According to binary-encounter-Bethe (BEB) theory on G0W0 levels//ωB97X-D3(BJ), gaseous MgCpBr (name: bromo(cyclopentadienyl)magnesium) (remark: not checked against measurements) has a rate coefficient for ionization by electron impact (Maxwell–Boltzmann distribution, k_BT_e = 2 eV) of 7.5e-16 m³/s, a rate coefficient for ionization by electron impact (Maxwell–Boltzmann distribution, k_BT_e = 3 eV) of 5.4e-15 m³/s, a rate coefficient for ionization by electron impact (Maxwell–Boltzmann distribution, k_BT_e = 5 eV) of 3.2e-14 m³/s and a rate coefficient for ionization by electron impact (Maxwell–Boltzmann distribution, k_BT_e = 10 eV) of 1.5e-13 m³/s.